DFT results

We ran a mean-field microkinetic model on RPBE//rev-vdW-DF2 (worse than guessing on published processes) on thermal ALD of Rh on Rh(111) from Rh(acac)(CO)2, then O2, then NH3 (doses: 10 Pa for 2 s then 100 Pa for 10 s then 100 Pa for 10 s, with 5 s purges, acac: acetylacetonate) (remark: this model missed its lab check; depends on steps whose barriers are unknown; the model has no sink for the precursor's carbon, so any that stays limits growth; self-limited growth) and found that its net Rh deposition per ALD cycle at 300 °C is 1.4 atoms/nm².